DFT results

Ga2SeS (space group P3m1, trigonal), 2D sheet, 4 layers thick | r²SCAN+D3(BJ) (remark: doubtful) | electron affinity 4.34 eV
SiSn (space group P1) | DFT (LDA) | lattice constant a 4.188 Å | lattice constant b 7.246 Å | lattice constant c 7.296 Å
MnP-type PdSi (space group Pnma), (001) surface, 18.3 Å film | DFT (PBE) | work function 4.58 eV
(11-20)-oriented AlInPAs surface (space group P3m1, trigonal), slab thickness = 8.1 Å | PBE+D3 | ionization energy 5.40 eV
defect stannite Ga2ZnS4 | DFT (r2SCAN) | volume 20.7 Å³ per atom
PtSn4 (space group Ccce), (001) surface, 9.8 Å film | DFT (PBE) | density of states within about 0.2 eV of the Fermi level 0.537 states/eV per atom
Ta3Al5 (space group P4/mmm), neutral Al vacancy (next to 8 Al and 4 Ta), 32-atom cell | DFT (LDA) | density of states within about 0.4 eV of the Fermi level 0.413 states/eV per atom
(100)-oriented α-cristobalite SiO2 surface, slab thickness = 10.1 Å | hybrid DFT (HSE06) | electron affinity 4.20 eV; vs experiment: SiO2 (phase not stated): electron affinity 0.9 eV
KNa3Ta2Nb2O12 (space group P-4m2) | SevenNet-l3i5+D3(BJ) (machine-learned potential) (remark: doubtful: the cell and its end members may not have kept one structure) | energy of mixing from K2TaNbO6 and Na2TaNbO6 in the Fm-3m structure 0.198 meV/atom
hafnium niobium selenide HfNbSe4 (space group P2/m, monoclinic), 2D sheet, 1-layer | PBE+D3(BJ) | cleavage energy 0.54 J/m²
cubic SrCl2, Va_Cl (q = 0), 24-atom host supercell, Sr-rich regime | DFT (PBEsol) | formation energy 0.62 eV
B2Te5 (space group I4/m), (100) surface, 16.0 Å film | hybrid DFT (HSE06) | theoretical band gap 1.17 eV